DFT results

When a Si dangling bond (backed by three N) near the interface of SiO2 on Si3N4 (model 2) (5.4 Å into the a-Si3N4 from interface 1) is calculated with HSE06 (remark: one site in one model; the defect moves or rebonds away from this site; this method missed its lab check), the +1/-1 trap level above the valence band edge of amorphous Si3N4 is 1.55 eV, the (+1/-1) charge transition level below the CBM of amorphous Si3N4 is 2.89 eV, the +1/-1 trap level above the valence band edge of amorphous SiO2 is 4.31 eV and the (+1/-1) charge transition level below the CBM of amorphous SiO2 is 3.16 eV. We ran HSE06 on a vacant Si site near the boundary between Si3N4 and a Si(001) substrate (9.3 Å into the Si from interface 2, at a site bonded to 4 Si) (remark: one site in one model; a nearby site is lower; a lower state of another sort isn't counted; the defect moves or rebonds away from this site; this method missed its lab check) and found that its -1/-2 trap level above the valence band edge of amorphous Si3N4 is 2.29 eV and its (-1/-2) charge transition level below the CBM of amorphous Si3N4 is 2.15 eV. When an N vacancy near the interface of Si3N4 on polar GaN surfaces (amorphous Si3N4 on GaN(0001) (Ga face), interface no. 1, 5.1 Å from the interface into the Si3N4, site with 3 Si nearest neighbours) is calculated with HSE06 (remark: one site in one model; includes a wider rearrangement of the stack; this method missed its lab check), the 0/-1 trap level above the valence band edge of amorphous Si3N4 is 2.47 eV and the (0/-1) charge transition level below the CBM of amorphous Si3N4 is 1.97 eV.